Simulation summary

Compound; Symmetry; Case; Method; Remark; Result
SnTiS2Se2; C2/m; -; r2SCAN+D3(BJ); -; "unit cell dimension a 13.68 angstrom; unit-cell parameter b 3.603 angstrom; c-axis length 6.402 angstrom; density 4.646 g cm⁻³; mean distance to the closest neighbouring atom 2.534 angstrom; average distance between Ti and its 6 nearest neighbours 2.508 angstrom"
Rh5Zn4Si; P4/mmm; -; r²SCAN; -; "unit cell dimension a 2.953 angstrom; c-axis length 15.04 angstrom; density 10.18 g cm⁻³; mean distance to the closest neighbouring atom 2.541 angstrom; closest atom–atom distance 2.499 angstrom"
Sn3Ru4Sc; I4/mmm; -; LDA; doubtful; average DOS within approximately ±0.4 eV of the Fermi level 0.330 states/eV per atom
CsCl-type AlIr; -; Zr_Ir center, substitution level 1/16; r2SCAN-L; -; average DOS within approximately ±0.4 eV of the Fermi level 0.449 states/eV per atom
ordered Sn0.5Ge0.5; P-1; -; r²SCAN; -; "unit cell dimension a 4.337 angstrom; unit-cell parameter b 7.515 angstrom; c-axis length 11.39 angstrom"
Ni5V; Cmmm; (1 0 0) slab, 3.5 Å slab; r2SCAN+rVV10; -; surface energy 2.99 J m⁻²
Ni2CoFe; P-3m1; (11-20) slab, 6.2 Å slab; HSE06; doubtful: the run may have ended in a false, metastable or unconverged electronic or spin state; "average DOS within approximately ±0.2 eV of the Fermi level 0.229 states/eV per atom; electron spin polarization in an energy window around E_F -12.08 %"
Sn2InAg; P4/mmm; -; r²SCAN; -; enthalpy of formation 0.13 eV/atom
InZnHf4N2; P-6m2; neutral V_Hf center (site 2 of 2), 32 atoms per supercell, pure elements as reference; r²SCAN; -; formation energy 3.32 eV
AlPt2Mn; -; (110) thin film, ~12 Å thick, outermost Al replaced by Zn; r²SCAN; -; workfunction 4.65 eV
SnGeSSe; P2_1/m; -; LDA; -; "direction-averaged hole mass m_h (harmonic mean) 0.190 m₀; arithmetic mean of the Voigt and Reuss shear moduli 23.33 GPa; VRH Young's modulus 58.50 GPa; Voigt-Reuss-Hill Poisson ratio ν_VRH 0.254"
Sc4AsTe4; I4/m; -; r²SCAN; -; "density 5.239 g cm⁻³; mean distance to the closest neighbouring atom 2.760 angstrom; unit cell dimension a 9.055 angstrom; c-axis length 5.914 angstrom; average distance between Te and its 5 nearest neighbours 2.962 angstrom"
In3Sc2YN6; P4/mmm; -; HSE06; -; "computed largest spacing between adjacent energy levels near the Fermi level 1.385 eV; computed HOMO-LUMO gap 1.385 eV"
Al5GaAs3Sb3; Pm; Ti_Al center (site 2 of 5), substitution level 1/20; HSE06; -; "computed largest spacing between adjacent energy levels near the Fermi level 1.252 eV; computed HOMO-LUMO gap 1.252 eV; net spin magnetization integrated over the cell 1 μB; maximum spin magnetic moment on a single atom 0.907 μB"
Ti5Ni4P4; P-1; Pt substituting for Ni, 1 in 8; r²SCAN; -; ΔE_sub 0.27 eV
Rh3Mg2Si; Cmmm; neutral Si_Mg center (next to 2 Mg, 8 Rh and 4 Si), 36 atoms per supercell, pure elements as reference; HSE06; doubtful: it includes the strain energy of another functional's geometry; formation energy -0.89 eV
CuNiTe; P4/nmm; (0 0 1) slab, 11.5 Å slab; HSE06; -; workfunction 4.45 eV
Zn2RhBa; R3m; -; r²SCAN; -; "average DOS within approximately ±0.2 eV of the Fermi level 0.476 states/eV per atom; Fermi-surface average of v_F 4.317 10⁵ m/s; arithmetic mean of the Voigt and Reuss shear moduli 18.37 GPa; VRH Young's modulus 49.75 GPa; second-order elastic constant C11 108.0 GPa; second-order elastic constant C12 63.11 GPa"
Ge4C; P-1; In_Ge center (site 4 of 4), substitution level 1/24; r²SCAN; -; ΔE_sub 1.02 eV
Al3Cu4Ag; Pmma; Au_Ag center, substitution level 1/4; HSE06; -; average DOS within approximately ±0.4 eV of the Fermi level 0.195 states/eV per atom
HfTlS2F; P2_1/m; (0 1 0) slab, 7.3 Å slab; HSE06; -; ionisation energy 6.39 eV
MgCd5SeTe5; Pm; neutral Cd vacancy (site 3 of 5), 24-atom cell; r²SCAN; doubtful: the moment doesn't fit the electron count, so bands are partly filled on this k-mesh; "net spin magnetization integrated over the cell 1.538 μB; maximum spin magnetic moment on a single atom 0.261 μB"
HgAg2SI2; Cmc2_1; (1 0 0) slab, 20.3 Å slab; PBEsol; -; surface energy 0.16 J m⁻²
Bi2Co2TaSc; Pmn2_1; -; SevenNet-0 (machine-learned potential); -; bulk modulus B 116 GPa
ordered InP0.8Sb0.2; Cm; neutral Sb_i center, 30 atoms per supercell, pure elements as reference; LDA; doubtful: it includes the strain energy of another functional's geometry; formation energy 2.77 eV
IrSi; P21/c; (100) surface, 16.8 Å film; HSE06; doubtful: it includes the strain energy of another functional's geometry; surface energy 1.92 J m⁻²
Al5InAs6; C2; (1 0 0) slab, 18.3 Å slab; HSEsol; -; electron affinity (EA) 4.18 eV
Ru6WTi5; Immm; -; r²SCAN; -; average DOS within approximately ±0.4 eV of the Fermi level 0.687 states/eV per atom
MoW3TaN5; P3m1; P_N center (site 1 of 5), substitution level 1/20; GAM; doubtful: it includes the strain energy of another functional's geometry; ΔE_sub -0.39 eV
SrZnSb2; P4/nmm; Ca substituting for Sr, 1 in 8; MS1; doubtful; average DOS within approximately ±0.4 eV of the Fermi level 0.175 states/eV per atom
double perovskite Sr2AlTaO6; Fm-3m; Mn substituting for Ta, 1 in 4; BLYP; doubtful: it includes the strain energy of another functional's geometry; ΔE_sub 6.31 eV
Ag3CuF8; R-3m; Cd substituting for Cu, 1 in 4; r²SCAN; -; ΔE_sub -1.18 eV